First-principles data

hcp Ca (space group P63/mmc), r2SCAN structure by LAK + Boltzmann transport with a constant relaxation time (remark: the same calculation in r2SCAN missed its lab check on Hall coefficients for a constant mean free path; the mean Hall coefficient's sign depends on the scattering that is assumed) -> normal Hall coefficient at 295 K (low field along a, negative for n-type conduction) -0.536 ×10⁻¹⁰ m³/C, RH (ordinary, B → 0, B ∥ c, T = 295 K, negative if electron-like) 1.46 ×10⁻¹⁰ m³/C, ordinary Hall coefficient R0 in the weak-field limit at 295 K, averaged over directions (negative for electron-like carriers) 0.129 ×10⁻¹⁰ m³/C